{"compound": "triclinic ordered ZnSi0.25Ge0.75N2", "space_group": "P1", "method": "LDA", "calculated band gap [eV]": 2.46}